Calculated properties

Q: What does HISS give for a neutral native Zn interstitial in intermetallic LaZnGa3 (space group I4mm, No. 107) (25 atoms per supercell)?
A: The DOS near EF (about ±0.4 eV) is 0.232 states/eV per atom.

Q: What does GGA-PBEsol give for a (100)-oriented surface of intermetallic CaPdBi (space group Pnma, No. 62) (film 7.4 angstroms in thickness)?
A: The WF is 3.92 eV.

Task: estimate the HSE03+SOC result for a (11-20)-oriented surface of GaAl3N3As (space group P3m1, No. 156) (film 4.9 angstroms in thickness).
Answer: calculated E_gap 1.43 eV

Task: estimate the r²SCAN result for a Br dopant on a Te site (4-fold site) in ZrTiTe3 (zirconium titanium telluride) (space group P-1, No. 2) (site fraction 1/18).
Answer: DOS near EF (about ±0.4 eV) 0.711 states/eV per atom

Q: What does GGA-PBEsol give for a Zn dopant on a Ga site in intermetallic Ir7Ga (space group Fm-3m, No. 225) (site fraction 1/4)?
A: The DOS near EF (about ±0.4 eV) is 0.828 states/eV per atom.

Task: estimate the vdW-DF2 result for a neutral Sb-on-As antisite (site 2 of 3) in In5AlAs3Sb3 (space group P3m1) (36-atom cell).
Answer: calculated HOMO-LUMO energy gap ΔEHL 0.000 eV

Q: What does GGA-PBEsol give for NdRhSi3 (neodymium rhodium silicide) (space group I4mm, No. 107)?
A: The lattice parameter a is 4.162 Å, the lattice parameter c is 9.796 Å, the crystallographic density Dx is 6.485 g/cm3, the mean NN distance is 2.484 Å and the minimum distance between any two atoms is 2.338 Å.

Task: estimate the PET-OMat-S (machine-learned potential) result for the (11-20) surface of Ti4C2SSe (space group P-6m2) (4.8 Å film).
Answer: E_surf 1.97 J m⁻²